Calculated properties

Within r2SCAN, the scheelite-type HfGeO4(001) surface (10.6 Å film) (remark: doubtful: it includes the strain energy of another functional's geometry) is found to have a specific surface energy of 1.2 J m-2.
Within r2SCAN, a tin substitutional on antimony (Sn_Sb) (site 1 of 2) in trigonal Ga3AsSb2 in P3m1 (under +3% of biaxial strain in the (0001) plane ({111} on the underlying cubic axes), 1 in 8) is found to have a density of states N(E) averaged over approximately EF ± 0.4 eV of 0.137 states/eV per atom.
tetragonal In3AsSb2 in I-4m2 was studied in PET-OMat-S (machine-learned potential), where its ΔEf equals -0.1 eV atom⁻¹.
Within PBEsol, a neutral germanium monovacancy (V_Ge) in rhombohedral MgGeO3 in R32 (40-atom cell) is found to have an avg. 1NN radial relaxation around the defect (+ outward, − inward) of 0.199 Å and a maximum displacement of a host atom from its unrelaxed position of 0.236 Å.
Within PBE, ScInGe2O7 in C2 is found to have a mean electronic dielectric constant ε∞ of 3.913 and a n_avg (long-wavelength limit, mean over directions) of 1.978.
Experimentally, In2Te5 (phase not stated) has a formation enthalpy of -175.3 kJ/mol, or -0.2596 eV/atom (298.15 K). Within PBE, tetragonal In2Te5 in I4/m (remark: doubtful: it includes the strain energy of another functional's geometry) is found to have a ΔEf of -0.2 eV atom⁻¹.
Within r2SCAN, monoclinic GaAl2Sb3 in Cc is found to have a ΔEf of -0.2 eV atom⁻¹.
Co2FeAl in Fm-3m was studied in PBE (remark: doubtful), where its density of states N(E) averaged over approximately EF ± 0.2 eV equals 0.260 states/eV per atom and its DOS spin polarization near EF equals 62.28 %.
The (100) surface of Ti3NbN4 in I4/mmm (8.6 Å film) was studied in PBE, where its specific surface energy equals 1.3 J m-2.
Within r2SCAN, a fluorine substitutional on boron (F_B) (site 2 of 2) in orthorhombic Cr2ThB6 in Immm (16.7% F) is found to have a density of states N(E) averaged over approximately EF ± 0.4 eV of 0.346 states/eV per atom, a DOS spin polarization near EF of 5.48 % and a net spin magnetic moment per cell of 2.344 μ_B.
Within PBEsol, a neutral Sc vacancy (site 1 of 3) in Sc3InAlN5 in Imm2 (30-atom cell, from the pure elements) (remark: doubtful: it includes the strain energy of another functional's geometry) is found to have a formation energy of 9.0 eV.
Within MACE-MPA-0 (machine-learned potential), orthorhombic Cu3Co2 in Immm is found to have a lowest optical phonon frequency at Γ (imaginary shown as negative) of 101.4 1/cm.
monoclinic SnHfS2Se2 in Pm was studied in HSE06, where its calculated band gap Eg equals 0.2 eV.
trigonal ordered PtS0.5SeTe0.5 in P3m1 was studied in MACE-MPA-0 (machine-learned potential) (remark: doubtful: it includes the strain energy of another functional's geometry), where its ΔEf equals -0.3 eV atom⁻¹.
antifluorite Ir2P was studied in revPBE, where its density of states N(E) averaged over approximately EF ± 0.4 eV equals 0.341 states/eV per atom.
the cubic RuAl2(110) surface in Fm-3m (12.2 Å film) was studied in PET-MAD-S 1.6 (machine-learned potential), where its specific surface energy equals 1.4 J m-2.